DFT results

1. clean TiO$_2$ anatase (101), etch step SF4(g) → F (on 1 Ti) + SF3 (on 1 O) (SF4 breaking its S-F bond), in-plane cell area of 1.16 nm²: rev-vdW-DF2//r2SCAN+rVV10 (remark: not checked against measurements) E$_{ads}$ of the reactant (negative if bound) -0.95 eV, energy of the product state with respect to the non-interacting reactants -0.91 eV
2. α-cristobalite SiO2(101) with 4.9 single silanols per nm², reaction O-H* + Si2Cl6 → O-Si(SiCl3)Cl2* + HCl (first ligand exchange; SiCl3 = trichlorosilyl), 1.63 nm² cell: rev-vdW-DF2//r2SCAN+rVV10 (remark: not checked against measurements) reactant adsorption energy (negative if bound) -0.48 eV, net reaction energy including product desorption, from separated reactants to separated products -0.48 eV, energy change from separated reactants to products still adsorbed on the surface -0.61 eV, desorption energy E$_{des}$ (gaseous product) 0.12 eV
3. Si(100)-(2×1) passivated with one Cl per dimer atom (two per dimer), etch step (*Si)2(*SiCl)Si• + CH3Cl(g) → (*Si)2(*SiCl)SiCl + CH3(g) (the dangling bond taking Cl from CH3Cl), cell area 1.18 nm²: HSE06-D3(BJ)//r2SCAN+rVV10 with a ωB97M-V cluster correction (remark: not checked against measurements) reactant adsorption energy before reaction (negative means binding) -0.29 eV, reaction energy ΔE = E(separated products) − E(separated reactants) -0.51 eV, reaction energy with products still adsorbed, relative to the separated reactants -0.62 eV, desorption energy of the product molecule 0.11 eV
4. (0001)-oriented β-Si$_3$N$_4$ covered by OH and NH species at respective areal densities of 6.0 and 6.0 per nm², etch step (*N)2(*NH)Si(OH) + HCl(g) → (*N)(*NH)SiCl(OH) + *NH (HCl breaking the Si-N back bond (to *N)), in-plane cell area of 1.50 nm²: RPBE//r2SCAN+rVV10 (remark: not checked against measurements; the surface is metastable, as it has a lower form) E$_{ads}$ of the reactant (negative if bound) -0.02 eV, energy of the product state with respect to the non-interacting reactants 0.77 eV
5. InF3(01-12), ligand transfer F* + HCl → Cl* + HF, which hands Cl to a top In atom (originally bonded to 6 F), 1.17 nm² cell: r2SCAN+rVV10 (remark: not checked against measurements) reactant adsorption energy before reaction (negative means binding) -0.40 eV, reaction energy ΔE = E(separated products) − E(separated reactants) -0.31 eV, reaction energy with products still adsorbed, relative to the separated reactants -1.05 eV, desorption energy of the product molecule 0.74 eV
6. otherwise H-covered GaN(0001), with one Si atom in the nearest like top site that isn't bonded to the site, reaction NH3(g) + CH3* → NH2* + CH4(g) (exchange with a surface group; the molecule's H atom bonds to the surface group's C atom, and the rest of the molecule stays on the surface) at a surface Ga atom, H on three top atoms in four, a neighbouring Ga bears H, 1.05 nm² cell: HSE06-D3(BJ)//r2SCAN+rVV10 (remark: not checked against measurements) reactant adsorption energy (negative if bound) -1.96 eV, net reaction energy including product desorption, from separated reactants to separated products -0.60 eV, energy change from separated reactants to products still adsorbed on the surface -0.64 eV, desorption energy E$_{des}$ (gaseous product) 0.03 eV
7. otherwise H-covered 4H-SiC(000-1) with bilayer steps, reaction SiCl3CH3(g) → SiCl2CH3* + Cl* (dissociative adsorption) at two neighbouring atoms of a step's edge (bare Si and bare Si), 2.62 nm² cell: rev-vdW-DF2//r2SCAN+rVV10 (remark: not checked against measurements; a structure isn't fully relaxed; its electronic state is in doubt) reactant adsorption energy (negative if bound) -0.43 eV, overall reaction energy, from the separated reactants to the product -2.85 eV
8. Si0.5Ge0.5(100)-(2×1), with one Cl on each dimer atom, etch step (*Ge)(*GeCl)(*Si)SiCl + HCl(g) → (*Ge)(*Si)SiCl2 + *GeHCl (HCl breaking the Si-Ge dimer bond), 1.22 nm² cell: rev-vdW-DF2//r2SCAN+rVV10 (remark: not checked against measurements; one random arrangement of the alloy) reactant adsorption energy before reaction (negative means binding) -0.15 eV, reaction energy ΔE$_r$ from the isolated reactants to the product -0.05 eV
9. bare alpha-Al$_2$O$_3$(0001), etch step CCl4(g) → CCl3 (near the surface, with no covalent bond to it) + Cl (on 1 Al), where the CCl3 is held as a cation (CCl4 breaking its C-Cl bond), cell area 1.37 nm²: HSE06-D3(BJ)//r2SCAN+rVV10 (remark: not checked against measurements) reactant adsorption energy before reaction (negative means binding) -0.84 eV
10. Ge(100)(2×1) with two H atoms per dimer (one on each Ge), etch step (*Ge)GeF3 + HCl(g) → *GeH + GeClF3(g) (HCl breaking the last Ge-Ge back bond; once the site has reacted with 2 HF), in-plane cell area of 1.28 nm²: rev-vdW-DF2//r2SCAN+rVV10 (remark: not checked against measurements) E$_{ads}$ of the reactant (negative if bound) -0.27 eV, ΔE$_{rxn}$ (separated reactants → separated products, best site found) 0.40 eV
11. Mo(110) with a half-monolayer (2×1) array of O adatoms in 3-fold hollow positions, reaction H2 → H* + H* (dissociative adsorption), surface supercell of 1.12 nm²: rev-vdW-DF2//r2SCAN+rVV10 (remark: not checked against measurements) reactant adsorption energy (negative if bound) -0.03 eV, overall reaction energy, from the separated reactants to the product -0.77 eV
12. otherwise H-covered GaN(0001), reaction AlCl3(g) + NH2* → NH(AlCl2)* + HCl(g) (exchange with a surface group; the two bonds swap partners) at a surface Ga atom, H on three top atoms in four, a neighbouring Ga bears H, 1.05 nm² cell: RPBE//r2SCAN+rVV10 (remark: not checked against measurements; the surface rearranged as it relaxed) reactant adsorption energy (negative if bound) -1.56 eV, net reaction energy including product desorption, from separated reactants to separated products 0.29 eV, energy change from separated reactants to products still adsorbed on the surface 0.34 eV, desorption energy E$_{des}$ (gaseous product) -0.05 eV
13. aminated monoclinic HfO2(001), with 3.8 bridging NH2 and 3.8 bridging OH per nm², reaction N-H* + SiMe3(NMe2) → N-SiMe3* + HNMe2 (first ligand exchange), surface supercell of 1.06 nm²: RPBE//r2SCAN+rVV10 (remark: not checked against measurements) reactant adsorption energy (negative if bound) 0.37 eV, net reaction energy including product desorption, from separated reactants to separated products 0.28 eV, energy change from separated reactants to products still adsorbed on the surface 0.63 eV, desorption energy E$_{des}$ (gaseous product) -0.35 eV
14. hydroxylated β-Ga$_2$O$_3$(010) with 5.8 terminal and 5.8 bridging OH/nm², reaction (O)2GaEt* + H2O → (O)2Ga(OH)* + C2H6 (co-reactant's ligand exchange; following O-H* + GaEt3 → O-GaEt2* + C2H6 and then O-H* + O-GaEt2* → (O)2GaEt* + C2H6; the grafted Ga is bonded to two O and two OH of the surface), surface supercell of 1.37 nm²: rev-vdW-DF2//r2SCAN+rVV10 (remark: not checked against measurements) reactant adsorption energy (negative if bound) -1.00 eV, net reaction energy including product desorption, from separated reactants to separated products -0.40 eV, reaction energy from separated reactants to separated products, best site found -0.74 eV, energy change from separated reactants to products still adsorbed on the surface -0.70 eV, desorption energy E$_{des}$ (gaseous product) 0.29 eV